According to r²SCAN+rVV10, wurtzite-type ZnO with sodium substituted on 16.7% and yttrium on 16.7% of the cation sites (zero stress, one Zn32Na8Y8O48 special quasirandom structure (SQS)) (remark: this method missed its lab check) has an ε∞,⊥ of 3.92 and a high-frequency relative permittivity ε∞ along c of 3.96.
At the HSE level, wurtzite Zn0.67Mg0.33O with S on 8.33% of the anion sites (stress-free, one quasi-random Zn32Mg16O44S4 cell) (remark: the same calculation in r2SCAN+rVV10 missed its lab check) shows an ε∞,⊥ of 3.52 and a high-frequency relative permittivity ε∞ along c of 3.61.
According to GGA-PBEsol, wurtzite Zn0.67Mg0.33O with Sr on 16.7% of the cation sites (stress-free, one quasi-random Zn24Mg16Sr8O48 cell) (remark: the same calculation in r2SCAN+rVV10 missed its lab check) has an ε∞,⊥ of 3.95 and a high-frequency relative permittivity ε∞ along c of 4.01.
At the r²SCAN level, wurtzite GaN with Mg on 12.5% of the cation sites and Sn on 12.5% of the cation sites (stress-free, one quasi-random Ga36Mg6Sn6N48 cell) (remark: the same calculation in r2SCAN+rVV10 missed its lab check) shows an ε∞,⊥ of 5.63 and a high-frequency relative permittivity ε∞ along c of 5.86.
According to r²SCAN+rVV10, wurtzite-type GaN with lithium substituted on 4.17% and tantalum on 4.17% of the cation sites (zero stress, one Ga44Li2Ta2N48 special quasirandom structure (SQS)) (remark: this method missed its lab check) has an ε∞,⊥ of 5.50 and a high-frequency relative permittivity ε∞ along c of 5.71.
At the r²SCAN+rVV10 level, wurtzite ZnO with Ca on 25% of the cation sites ((0001) film at +2% biaxial strain, one quasi-random Zn36Ca12O48 cell) (remark: this method missed its lab check) shows an ε∞,⊥ of 3.98 and a high-frequency relative permittivity ε∞ along c of 3.95.
At the HSE level, wurtzite GaN with Li on 8.33% of the cation sites and Zr on 16.7% of the cation sites (stress-free, one quasi-random Ga36Zr8Li4N48 cell) (remark: the same calculation in r2SCAN+rVV10 missed its lab check) shows an ε∞,⊥ of 5.45 and a high-frequency relative permittivity ε∞ along c of 5.58.